DFT results

r²SCAN+rVV10 predicts that La4AsTeSe2 [P2/m] has a mean Bader charge (La) of 1.56 e, a mean Bader charge (As) of -1.83 e, a mean Bader charge (Te) of -1.40 e and a mean Bader charge (Se) of -1.51 e.
DFT-r2SCAN predicts that BaPt4In [F-43m] has a mean Bader charge (Ba) of 1.22 e, a mean Bader charge (Pt) of -0.49 e and a mean Bader charge (In) of 0.72 e.
DFT-r2SCAN gives V14Cr [P4_2/mnm] a mean Bader charge (V) of 0.07 e and a mean Bader charge (Cr) of -0.97 e.
r²SCAN+rVV10 gives Ba3P2S8 [R-3m] a mean Bader charge (Ba) of 1.54 e, a mean Bader charge (P) of 1.77 e and a mean Bader charge (S) of -1.02 e.